First-principles data

crystal, space group, system, method, remark, result
Ni₃AgSn₂Sb(010) surface, Cm, film thickness 4.1 Å, DFT (PBEsol), -, N(E) within ~0.2 eV of EF 0.734 states/eV per atom
Ta₅Ru, C2/m, -, DFT (PBEsol), -, N(E) within ~0.2 eV of EF 0.679 states/eV per atom
Ti₃MoNi₂, P4/mmm, "v_Ti (q = 0) (next to 8 Ni and 6 Ti), simulation box of 24 atoms", HSE06 hybrid DFT, -, N(E) within ~0.4 eV of EF 0.644 states/eV per atom
SrCo₂Sb₂(101) surface, I4/mmm, film thickness 4.0 Å, HISS, doubtful: it includes the strain energy of another functional's geometry, surface energy per unit area 0.47 J/m^2
W₅Ag₃(010) surface, Immm, film thickness 11.3 Å, DFT (PBEsol), -, workfunction 5.06 eV
AlB2-type VB2, P6/mmm, "neutral B vacancy, 24-atom cell, B-rich", PET-OMat-S (machine-learned potential), -, ΔEf 1.26 eV
TlAuI₆, C2/m, -, MACE-MPA-0 (machine-learned potential), -, lowest Γ-point phonon frequency excluding acoustic modes (imaginary reported as negative) 11.96 cm⁻¹
Ag3Al, C2/c, "(001) surface, 4.7 Å film", mBEEF, -, workfunction 4.53 eV
Cd₂MnNbO₆, C2, -, DFT (PBEsol), not the ground state, vt (polycrystal) 3.177 km s⁻¹; Debye temperature (elastic) 468.2 K
Ti₇Nb₃Ga₃Sb₃, P6̄2m, -, HSE12, -, N(E) within ~0.4 eV of EF 0.505 states/eV per atom
La5GaAl2, I4/mcm, -, MS-B86bl, -, N(E) within ~0.4 eV of EF 1.041 states/eV per atom
Ag₆Zn₆Sn, C2/m, -, vdW-DF3-opt1, -, N(E) within ~0.4 eV of EF 0.278 states/eV per atom
Hf₃Zr₄VN₈, R3̄m, "neutral vanadium on the Zr site (site 2 of 2), supercell size: 32 atoms, reference: pure elements", MACE-MPA-0 (machine-learned potential), -, ΔEf 1.36 eV
BaV₃O₈, R3̄, "Cl_O (3-fold site), 1 out of 24", HSE06 hybrid DFT, -, N(E) within ~0.4 eV of EF 0.000 states/eV per atom; net μ_spin per cell 4 μB; highest spin moment of any atom 1.596 μB
IrRh₂Co₄(100) surface, C2/m, film thickness 8.5 Å, DFT-LDA, -, workfunction 4.77 eV
CsRbCa2H6, Fm-3m, -, PET-OMat-S+D3(BJ) (machine-learned potential), -, bulk modulus K 25 GPa